Simulation summary

At the r²SCAN+rVV10 level, Hf(OEt)4 adsorbed on amorphous SiO2 with 2.1 OSiMe3 and 2.1 OH per nm² (coverage 0.69 per nm², intact) (remark: not checked against measurements; one small patch, and a learned potential made the glass; counts from the monomer, though the vapour can be largely dimers; the surface is metastable, as it has a lower form) shows an adsorption energy, defined as E(adsorbate/surface) − E(surface) − E(free adsorbate) of -1.36 eV.

At the r²SCAN level, a Ga atom (neighbours O at 1.87, 1.88 and 1.91 Å; H at 1.52 Å; nearest metal Ga at 2.89 Å; 1.52 Å from the defect) at interstitial H (charge -1; as H on metal; nearest metals Ga at 1.5 Å, Zn at 2.5 Å, In at 2.6 Å, Zn at 2.9 Å and In at 3.3 Å) in amorphous InGaZnO4 cooled from the melt at 270 K/ps (remark: not checked against measurements; a learned potential made the glass; usually not the lowest form at this charge; without the cell's charged background, about 0.2 eV higher per unit of positive charge; with the core hole its sign may differ) shows an initial-state Ga 1s binding energy relative to the average for gallium in the defect-free film of 0.01 eV and a Ga 1s BE shift (initial state only, same atom, defective minus pristine) of -0.08 eV.

At the r²SCAN + Landauer transport level, substitutional Al on the Rh site at the 52.2° Σ75 (3 -4 0)/(2 -11 10) asymmetric grain boundary in CsCl-type RhAl (lowest arrangement found, 1.5 antisite atoms per nm²) (remark: this method missed its lab check on pure metals' clean boundaries; a lower structure may exist; may not be converged) shows an AR of 4.12 fΩ m², a R̄ (incident from (3 -4 0) grain) of 63.3 %, a R̄ (incident from (2 -11 10) grain) of 63.2 % and a Landauer conductance divided by cross-sectional area of 0.1537 ×10¹⁵ S/m².

According to r²SCAN with HSE06 band edges, a Li substitutional on Si in tetragonal GeSi3 (space group P-4m2, No. 115) (an ordered alloy, on the 2g site with 2 Si + 2 Ge neighbours at a mean 2.38 Å, in the growth that favours it most, with chemical potentials relative to the elements of -0.6 eV for Li and 0 eV for Si) (remark: the defect may not keep this charge in a larger cell; an unsure finite-size correction; not checked against measurements) has a defect formation energy of the -3 charge state for EF at the valence band edge of 6.38 eV.

At the r²SCAN-D4//ωB97X-D3(BJ) level, the gas-phase dissociative ionization e⁻ + Al(nPr)Cl → Al(nPr) + Cl⁺ + 2 e⁻ (remark: not checked against measurements) shows a 0 K thermochemical threshold energy of 17.06 eV.

According to transition-state theory on r²SCAN+rVV10, the reaction MoO2Cl2 → MoO2Cl* + Cl* (dissociative adsorption) on bare (10-10) surface of wurtzite ZnO (1.34 nm² cell) (remark: this method missed its lab check on barriers; a lower path may exist) has a log10[k(100 °C)/s⁻¹], starting from the adsorbed state of 9.0, a log10[k(200 °C)/s⁻¹], starting from the adsorbed state of 9.6, a log10[k(300 °C)/s⁻¹], starting from the adsorbed state of 10.0 and a log10[k(400 °C)/s⁻¹], starting from the adsorbed state of 10.3.

At the detailed balance with unit sticking on RPBE//rev-vdW-DF2 level, Al(C2H5)F2 adsorbed on Al/Co-terminated CoAl(110) (remark: the same calculation in rev-vdW-DF2 missed its lab check on binding energies) shows a log₁₀ of the desorption rate coefficient in s⁻¹ at 200 °C of 8.8, a log₁₀ of the desorption rate coefficient in s⁻¹ at 300 °C of 10.4 and a log₁₀ of the desorption rate coefficient in s⁻¹ at 400 °C of 11.4.

At the DD-RSH-CAM + a hydrogenic model with r²SCAN's band mass level, a P substitutional on In in w-InN (remark: an unsure finite-size correction; this method missed its lab check) shows an ε(+2/+1) − Ev of 0.66 eV, an Ec − ε(+2/+1) of 0.02 eV, an ε(+1/0) − Ev of 0.68 eV and an Ec − ε(+1/0) of 0.00 eV.

At the rev-vdW-DF2 level, an adlayer of dmbd on Ru(10-15) (1.35 nm² cell, dmbd: 2,3-dimethylbutadiene) (remark: not checked against measurements) shows an adsorption energy per adsorbate averaged over the adlayer, 0.7 per square nanometre, negative if bound of -3.17 eV, an adsorption energy per adsorbate averaged over the adlayer, 1.5 per square nanometre, negative if bound of -3.04 eV, an adsorption energy per adsorbate averaged over the adlayer, 2.2 per square nanometre, negative if bound of -2.58 eV and an adsorption energy per adsorbate averaged over the adlayer, 3.0 per square nanometre, negative if bound of -2.30 eV.

At the harmonic transition-state theory on r²SCAN+rVV10//rev-vdW-DF2 level, the reaction CH3C(CH2)CH2* → tmm* + H* on Al-terminated RuAl(100) (tmm: trimethylenemethane) (remark: the same calculation in rev-vdW-DF2 missed its lab check on barriers) shows a base-10 logarithm of the forward reaction rate constant in s⁻¹ at 200 °C of 3.7, a base-10 logarithm of the forward reaction rate constant in s⁻¹ at 300 °C of 5.2, a base-10 logarithm of the forward reaction rate constant in s⁻¹ at 400 °C of 6.3 and a log10(k_rev/s⁻¹) at 300 °C, per site at unit coverages of 6.2.

According to r²SCAN + Boltzmann transport with a constant mean free path, tetragonal Os2Al3 (space group I4/mmm, No. 139) (r2SCAN structure) (remark: this method missed its lab check; so anisotropic that a polycrystal's value can lie far from the mean) has a Hall carrier density at 295 K from the absolute value of the average Hall coefficient of 2.03 ×10²² cm⁻³ and a Hall mobility μH at 295 K per nanometer of mean free path of 1.93 cm2/V·s.

At the transition-state theory on r²SCAN+rVV10 level, the reaction [C7H5O2]* + MoCl5 → Cl* + [C7H5O2]MoCl4 at a full inhibitor layer of benzoic acid (bound by PhCOOH + NH2* → C7H5O2* + NH3; 4.3 per nm²) on amorphous Si3N4, surface groups: 4.3 NH2/nm² + 4.3 NH/nm² (1.16 nm² cell, gas at 10 Pa) (remark: not checked against measurements; from a constrained structure, not a true saddle; its edge-sharing tetrahedra may be unusually reactive; one patch of a glass that a learned potential made; the final products' energy is unknown; the slab has a lower form; with estimated vibrations) shows a lg(r_net / s⁻¹) per site, competing pathways excluded, T = 250 °C of -37.0, a lg(r_net / s⁻¹) per site, competing pathways excluded, T = 400 °C of -29.2 and a lg(r_net / s⁻¹) per site, competing pathways excluded, T = 550 °C of -24.3.

According to ωB97M-V//r²SCAN+rVV10, the reaction Zn* + F* + Sn(acac)2(g) → Zn(acac)* + SnF(acac)(g) at the added Zn atom (originally bonded to 5 F) on ZnF2(110) with an extra ZnF2 formula unit (1.65 nm² cell) (remark: not checked against measurements) has a ligand uptake energy (negative = exothermic) of -1.13 eV.

At the HSE06 on r²SCAN geometries level, c-Ge (Fd-3m) at a substitutional Ga doping level of 6.8×10²⁰ cm⁻³ (atomic fraction 1.56%) (periodic array of neutral dopants, at the undoped r2SCAN lattice, no spin-orbit coupling, conduction band edge taken at L) (remark: not checked against measurements; the band edge that is followed isn't the host's outermost in this method) shows a calculated Eg (undoped host) of 0.734 eV.

At the transition-state theory with Eckart tunneling on r²SCAN-D4//ωB97X-D3(BJ) level, the gas-phase oxidative addition Mo(CH2CHCH2)Cp(CO) + HCl → MoH(CH2CHCH2)CpCl(CO) (remark: the same calculation in ωB97M-V missed its lab check on rates; part of the path wasn't followed, so the barrier may be higher; overstated, as the saddle lies below the reactants; may be far slower at low pressure) shows a log10 rate constant (cm3 molecule-1 s-1, 100 °C, high-P limit) of -9.4, a log10 rate constant (cm3 molecule-1 s-1, 200 °C, high-P limit) of -9.4, a log10 rate constant (cm3 molecule-1 s-1, 300 °C, high-P limit) of -9.4 and a log10 rate constant (cm3 molecule-1 s-1, 400 °C, high-P limit) of -9.6.

According to r²SCAN, an extra Ga atom in porous OSG (SiCOH) with CH3:Si = 2:3 (charge +1, mean over cells' lowest sites) (remark: this method missed its lab check; the glass is a bond-switching model) has a shortest interatomic distance from Ga of 2.30 Å.

At the rev-vdW-DF2 level, AlBr2I adsorbed at the Al-terminated γ-TiAl(110) surface (remark: this method missed its lab check on binding energies) shows a harmonic Gibbs free energy of adsorption at 10 Pa and 200 °C of -0.83 eV, a harmonic Gibbs free energy of adsorption at 10 Pa and 300 °C of -0.56 eV and a harmonic Gibbs free energy of adsorption at 10 Pa and 400 °C of -0.29 eV.

At the ωB97X-D3(BJ) level, gaseous IO (name: iodine monoxide) shows a zero-point energy of 0.043 eV and an ωe of 700 1/cm.

At the rev-vdW-DF2 level, solid Fe(thd)3 (molecular crystal, space group C2/c, 4 formula units per primitive cell, hypothetical packing copied from the Sc analogue, an ordered model of a disordered crystal) shows a density of 1.110 g/cc and a length of the unique-axis lattice vector of 17.131 Å.

According to RPBE//rev-vdW-DF2, the splitting of surface-bound C2H2 into 2 surface-bound CH fragments on rhodium(111) with a pre-existing oxygen coverage of 11.9 atoms per nm² (1.01 nm² cell) (remark: the layer rearranges into a higher form than its reference, and a lower one may exist; any barrier to entering the layer is left out) has a saddle-point energy with respect to the gaseous reactant of 0.92 eV.

According to PBEsol, anatase TiO2 co-doped with 1 N and 1 F on O sites per 8 formula units (lowest arrangement found, stress-free) (remark: the same calculation in r2SCAN+rVV10 missed its lab check; these methods wrongly put other TiO2 phases below rutile) has an E_rel (rutile reference) of -55.0 meV per formula unit.

At the optB88-vdW//r²SCAN+rVV10 level, an inhibitor layer of aniline (bound by aniline → C6H6N* + H*) on bare TiSi2(001) in the C54 phase (1.57 nm² cell) (remark: r2SCAN+rVV10 missed its lab check on layers' densities and losses; the slab has a lower form) shows a differential reaction energy per molecule between coverages of 0 and 0.6 nm⁻² of -1.70 eV, a differential reaction energy per molecule between coverages of 0.6 and 1.3 nm⁻² of -1.71 eV, a differential reaction energy per molecule between coverages of 1.3 and 1.9 nm⁻² of -1.71 eV, a differential reaction energy per molecule between coverages of 1.9 and 2.6 nm⁻² of -1.44 eV, a differential reaction energy per molecule between coverages of 2.6 and 3.2 nm⁻² of -1.36 eV and a differential reaction energy per molecule between coverages of 3.2 and 3.8 nm⁻² of -1.51 eV.

At the r²SCAN level, a free-standing 4.05 nm thick (111) film of Au (space group Fm-3m) (17 atomic layers, 300 K, current along [10-1], by projection on atomic spheres) shows a relative contribution of atomic layer 13 from the top to the ballistic conductance of 5.8 %, a relative contribution of atomic layer 14 from the top to the ballistic conductance of 5.8 %, a relative contribution of atomic layer 15 from the top to the ballistic conductance of 5.8 %, a relative contribution of atomic layer 16 from the top to the ballistic conductance of 5.8 % and a relative contribution of atomic layer 17 from the top to the ballistic conductance of 6.3 %.

At the B2GP-PLYP-D3(BJ)//ωB97X-D3(BJ) level, the reaction ScCl3(C2H4)(g) → ScCl2(C2H4)(g) + Cl(g) (remark: not checked against measurements) shows a bond dissociation energy at 0 K of 4.62 eV.